DFT results

At the r2SCAN level, KCuPaS3 (space group Cmcm) shows an electrons per atom (filled shells, K 3p) of 6.0, a band centre from the valence band top (filled shells, K 3p) of -14.93 eV, an electrons per atom (filled shells, Cu 3d) of 9.7, a band centre from the valence band top (filled shells, Cu 3d) of -3.05 eV, an electrons per atom (filled shells, Pa 6d) of 2.5 and an electrons per atom (filled shells, Pa 5f) of 1.9.
According to r2SCAN, AgCa₂N₂Ni (space group Pmmm, no. 47) has an electrons per atom (filled shells, Ag 4d) of 9.6, a band centre from the Fermi level (filled shells, Ag 4d) of -5.20 eV, an electrons per atom (filled shells, Ni 3d) of 8.6, a band centre from the Fermi level (filled shells, Ni 3d) of -2.21 eV, an electrons per atom (filled shells, N 2p) of 4.6 and a band centre from the Fermi level (filled shells, N 2p) of -3.48 eV.
At the r2SCAN level, Co2NiPdN (space group P4/mmm) shows an electrons per atom (filled shells, Co 3d) of 7.6, a band centre from the Fermi level (filled shells, Co 3d) of -2.84 eV, an electrons per atom (filled shells, Ni 3d) of 8.7, a band centre from the Fermi level (filled shells, Ni 3d) of -2.23 eV, an electrons per atom (filled shells, Pd 4d) of 9.4 and a band centre from the Fermi level (filled shells, Pd 4d) of -2.90 eV.
At the r2SCAN level, Mg2SnS (space group R-3m) shows an electrons per atom (filled shells, Sn 5s) of 1.8, a band centre from the Fermi level (filled shells, Sn 5s) of -7.20 eV, an electrons per atom (filled shells, Sn 5p) of 3.4, a band centre from the Fermi level (filled shells, Sn 5p) of -2.43 eV, an electrons per atom (filled shells, S 3p) of 5.5 and a band centre from the Fermi level (filled shells, S 3p) of -4.76 eV.